Simulation summary

crystal; space group; case; theory; small-strain longitudinal modulus [GPa]
cobalt; P6₃/mmc, #194; in uniaxial strain normal to (11-20), lateral lattice held; PBEsol; 417